DFT results

r2SCAN meta-GGA predicts that C substituting for Si at the coincidence interface of tetragonal MoSi2(110) with β-Si3N4(0001) (one solute atom per 0.53 nm², matched at 3:1 surface cells, rotated by 29.9°, Si3N4 strained by 3.1% and 2.8%) (remark: not checked against measurements; an idealized interface, with no sites tried inside the Si3N4; the solute relaxes over 1 Å off that site) has a segregation energy from a substitutional site in bulk MoSi2 (negative if bound) (most stable site) of -2.59 eV. DFT (PBEsol) gives Cl substituting for Si at the tetragonal MoSi2(110)/N-terminated TiN(111) coincidence interface (one solute atom per 0.71 nm², matched at 4:9 surface cells, rotated by 0.1°, TiN strained by 0.9% and 0.6%) (remark: not checked against measurements; an idealized interface, with no sites tried inside the TiN) a segregation energy from a substitutional site in bulk MoSi2 (negative if bound) (most stable site) of -2.63 eV. RPBE gives Mo-site Ni at the symmetric tilt grain boundary with (112) boundary plane and [1-10] tilt axis in C11b MoSi2 (one solute atom per 0.82 nm²) (remark: not checked against measurements) a segregation energy from a substitutional site in bulk MoSi2 (negative if bound) (most stable site) of -0.56 eV. RPBE predicts that P substituting for Si at the coincidence interface of tetragonal MoSi2(110) with Si-terminated 3C-SiC(111) (one solute atom per 0.71 nm², matched at 4:9 surface cells, rotated by 0.1°, SiC strained by -2% and -2.3%) (remark: not checked against measurements; an idealized interface, with no sites tried inside the SiC) has a segregation energy from a substitutional site in bulk MoSi2 (negative if bound) (most stable site) of -0.64 eV.